Simulation summary

Within HSE06-D3(BJ) on r2SCAN+rVV10 geometries, a bilayer of WSSe (Se-W-S from the bottom) on WSSe (S-W-Se from the bottom) midway between AbA BcB and AbA CaC stacking (at +4% biaxial strain, sites lettered from the bottom, anions in capitals) (remark: not checked against measurements; sensitive to the layer spacing, which this method didn't relax) is found to have an energy measured from that of the AbA BcB registry of 28.18 meV per unit cell.
a bilayer of H-MoSTe (S-Mo-Te from the bottom) on H-MoSTe (Te-Mo-S from the bottom) with its upper layer shifted 1/6 of the cell's long diagonal from AbA AbA stacking (sites lettered from the bottom, anions in capitals, AbA BcB is at 1/3) was studied in r2SCAN+rVV10 (remark: not checked against measurements), where its energy measured from that of the AbA BcB registry equals 54.83 meV per unit cell, its interlayer distance between facing atomic planes equals 3.378 angstrom and its ΔV (top vacuum − bottom vacuum) equals -13.3 mV.